{"compound": "Hf4TiN4", "space_group": "I4/m", "method": "PBEsol+SOC", "mean density of states in a window of roughly ±0.2 eV centred on E_F [states/eV per atom]": 0.468}